ωB97M-V//ωB97X-D3(BJ) run on gas-phase reaction IrH2Cl2⁻ → IrH2Cl + Cl⁻ (remark: not checked against measurements) finished: dissociation energy at 0 K = 2.81 eV
HSE06-D3(BJ)//r2SCAN+rVV10 run on amorphous Al2O3 with 7.2 OH per nm², reaction O-[C4H12NSi]* + Mo(NtBu)2(NMe2)2 → O-Mo(NtBu)2(NMe2)* + [C4H12NSi]NMe2 (Mo(NtBu)2(NMe2)2 = bis(tert-butylimido)bis(dimethylamido)molybdenum) at a full inhibitor layer of bis(dimethylamino)dimethylsilane (bound by SiMe2(NMe2)2 + H* → SiC4H12N* + C2H7N; 1.8 per nm²), less one molecule per cell,, 1.11 nm² cell (remark: not checked against measurements; one patch of a glass that a learned potential made; other bonds change too; the slab has a lower form) finished: reaction energy (from the separated reactants to the adsorbed products) = 0.06 eV, reaction energy (from the separated reactants to the separated products) = 0.17 eV
rev-vdW-DF2 run on adsorbed SiICH2CHCH2 on the Si-terminated (011) facet of PtSi (axes chosen so that b < a < c) (remark: this method missed its lab check) finished: formation energy (against CH4(g), SiH4(g), HI(g) and H2(g)) = 0.17 eV
DFT-r2SCAN run on AlN (aluminium nitride), N-site vacancy next to a substitutional B impurity at the Al site, in the q = +3 charge state (remark: such values missed their lab check, which had only other elements) finished: initial-state Al 2p binding-energy shift from the perfect crystal (one atom 2.8 Å from the defect's centre) = 1.75 eV, initial-state Al 2p binding-energy shift from the perfect crystal (mean over 2 atoms 3.0 Å from the defect's centre) = 2.04 eV, initial-state Al 2p binding-energy shift from the perfect crystal (mean over 2 atoms 3.1 Å from the defect's centre) = 1.31 eV, initial-state Al 2p binding-energy shift from the perfect crystal (one atom 3.2 Å from the defect's centre) = 1.65 eV, initial-state Al 2p binding-energy shift from the perfect crystal (mean over 2 atoms 3.5 Å from the defect's centre) = 1.22 eV, initial-state Al 2p binding-energy shift from the perfect crystal (mean over 2 atoms 3.7 Å from the defect's centre) = 1.27 eV
scalar-relativistic ωB97M-V run on an isolated pair of neutral Na and Xe atoms, lowest electronic state found, head-on collision, by centre-of-mass energy (remark: not checked against measurements) finished: distance of closest approach (at 1 eV) = 2.468 Å, distance of closest approach (at 3 eV) = 2.107 Å, distance of closest approach (at 10 eV) = 1.726 Å, distance of closest approach (at 30 eV) = 1.368 Å, distance of closest approach (at 100 eV) = 1.019 Å, distance of closest approach (at 300 eV) = 0.773 Å
optB88-vdW on rev-vdW-DF2 geometries run on pristine Ru(0001), ordered monolayer of the carboxylic acid C5H10O2 (R-COOH → RCOO* + ½ H2, R = butyl) (remark: not checked against measurements; a small difference, which magnifies errors) finished: reaction energy per added molecule (on going from 3.97 to 4.54 per nm², negative if favourable) = -2.9 eV, reaction energy per added molecule (on going from 4.54 to 5.29 per nm², negative if favourable) = -0.9 eV
PBE0-D3(BJ) run on gas-phase reaction [GaCl2(OH)]2 → 2 GaCl2(OH) (remark: not checked against measurements) finished: dissociation enthalpy at 298 K = 194.4 kJ/mol, reaction entropy at 298 K and 1 bar = 203 J/(mol K)
PBE0-D3(BJ) run on gaseous SnMe3(CF3) finished: shortest Sn-C distance (centre to ligand) = 2.138 Å, longest Sn-C distance (centre to ligand) = 2.217 Å, intrinsic atomic orbital charge on the central Sn = 1.14 e, Bader charge on the central Sn = 1.61 e
RPBE//r2SCAN+rVV10 run on Nb(110) whose terrace holds 3.3 F atoms per nm², etch step *NbF3 + *F → NbF4(g) (the Nb is an adatom, and takes F from the terrace), 1.23 nm² surface cell (remark: not checked against measurements; a higher saddle may lie on the way; the initial surface has a lower form; the open-shell product is less sure) finished: overall barrier (largest rise from any state to a later one, desorption included) = 1.75 eV
HSE06 on r2SCAN geometries run on underdense amorphous InGaZnO4 of density 5.24 g/cm³, O atom (bonded to 2 In, 1 Ga and 1 Zn at 1.88 to 2.29 Å), quenched sample no. 2, free of defects (remark: such values missed their lab check; a learned potential made the glass; the sign means little, as η is near 1) finished: quadrupole coupling C_Q of ¹⁷O = -2.89 MHz
DFT-r2SCAN run on amorphous In-Ga-Zn-O (In:Ga:Zn = 4:2:3), O atom (bonded to 2 In and 1 Ga; to 1 In, 1 Ga and 1 Zn without the defect; 3.36 Å from the defect) at interstitial H (charge +1; as a hydroxyl; nearest metals Zn at 2.5 Å, In at 2.6 Å, Ga at 2.6 Å, In at 3.3 Å and Ga at 3.4 Å) (remark: such values missed their lab check; a learned potential made the glass; includes a lasting rearrangement of the glass) finished: quadrupole coupling C_Q of ¹⁷O = 5.60 MHz, field-gradient asymmetry η = 0.47
DD-r2SCAN run on InP (indium monophosphide), substitutional Cu impurity at the In site, most stable geometry for each charge state finished: relaxation volume (charge -1, Fermi level at the valence band top) = -17.5 Å³, relaxation volume (charge -1, Fermi level at the conduction band bottom) = -31.5 Å³, slope of the formation energy with tensile biaxial strain in the (001) plane (charge -1, Fermi level at the valence band top, minimum over orientations) = 13 meV/%, slope of the formation energy with tensile biaxial strain in the (001) plane (charge -1, Fermi level at the valence band top, maximum over orientations) = 100 meV/%, slope of the formation energy with tensile strain under uniaxial stress along [110] (charge -1, Fermi level at the valence band top, minimum over orientations) = 6 meV/%, slope of the formation energy with tensile strain under uniaxial stress along [110] (charge -1, Fermi level at the valence band top, maximum over orientations) = 49 meV/%
ωB97M-V//PBE0-D3(BJ) run on gas-phase reaction AlH2Et → AlH3 + C2H4 (remark: this method missed its lab check; the saddle lies below the separated products) finished: activation enthalpy at 298 K (one step) = 119.1 kJ/mol, Gibbs energy of activation at 298 K and 1 bar (one step) = 126 kJ/mol, Gibbs energy of activation at 500 K and 1 bar (one step) = 129 kJ/mol, Gibbs energy of activation at 700 K and 1 bar (one step) = 133 kJ/mol
rev-vdW-DF2//r2SCAN+rVV10 run on α-cristobalite SiO2(101) surface with a single-silanol density of 4.9 nm⁻², reaction O-HfI3* + H2O → O-HfI2(OH)* + HI (co-reactant's ligand exchange; following O-H* + HfI4 → O-HfI3* + HI; the grafted Hf is bonded to one O and one OH of the surface), 1.63 nm² surface cell (remark: not checked against measurements) finished: adsorption energy before reaction (negative if bound) = -1.04 eV, reaction energy (from the separated reactants to the separated products) = 0.03 eV, reaction energy (from the separated reactants to the adsorbed products, before desorption) = -0.31 eV, desorption energy of the gaseous product = 0.34 eV
DD-PBE0 + transition-state theory with r2SCAN prefactors run on oxygen vacancy in 3:2:1 amorphous In-Ga-Zn oxide (In:Ga:Zn cation ratio), S5 (174-atom structural model) (remark: a learned potential made the glass; not checked against measurements) finished: log10 of the defect's diffusivity in cm²/s (charge +2, at 100 °C) = -19.0, log10 of the defect's diffusivity in cm²/s (charge +2, at 200 °C) = -15.3, log10 of the defect's diffusivity in cm²/s (charge +2, at 300 °C) = -12.8, log10 of the defect's diffusivity in cm²/s (charge +2, at 400 °C) = -11.1
RPBE + harmonic transition-state theory on rescaled rev-vdW-DF2 geometries and vibrations run on inward transport of atomic oxygen at the Al3Ti (110) facet terminated by aluminum, 10.0 at./nm² of adsorbed O (7 per simulation cell), surface-to-subsurface migration of the weakest-bound atom between its most stable sites, final depth up to 2.15 Å, others as surface spectators (remark: not checked against measurements; the layer reconstructs the surface, and other reconstructions may be lower; metastable, as a structure with one of the layer's atoms under the surface lies lower; rough, as the saddle is mainly a motion of other atoms) finished: log10 of the rate constant in s⁻¹ (200 °C) = 3.8, log10 of the rate constant in s⁻¹ (300 °C) = 5.4, log10 of the rate constant in s⁻¹ (400 °C) = 6.6